tetragonal Cs8Po in I4/m
functional: DFT-r2SCAN
magnetic moment per atom: 0.06 Bohr magnetons per atom

cubic Zr3Sc in Pm-3m
functional: DFT-r2SCAN
magnetic moment per atom: 0.00 Bohr magnetons per atom

rhombohedral In3TlTe5 in R32
functional: r2SCAN+rVV10
magnetic moment per atom: 0.00 Bohr magnetons per atom

trigonal ordered Zr0.5Ti0.5Te2 in P-3m1
functional: r2SCAN+D4
magnetic moment per atom: 0.00 Bohr magnetons per atom

tetragonal Ga3Hg2Cu3Si4Te16 in P-4
functional: DFT-HSE06
magnetic moment per atom: 0.00 Bohr magnetons per atom

orthorhombic Cu3TeS2 in Imm2
functional: DFT-r2SCAN
magnetic moment per atom: 0.00 Bohr magnetons per atom

SmRh3O6 in C2/m
functional: DFT-r2SCAN
remark: 4f moments left out
magnetic moment per atom: 0.00 Bohr magnetons per atom

tetragonal HgNa2GeS4 in I-42m
functional: DFT-r2SCAN
magnetic moment per atom: 0.00 Bohr magnetons per atom